r2SCAN+rVV10 predicts that gallium iridium selenide (GaIr₃Se₅) in #31 has a modulus of elasticity in tension of 201 GPa.